Computed values

Cs2CuAuCl6 (I4/mmm) by GAM => conduction-band effective mass 0.54 m_e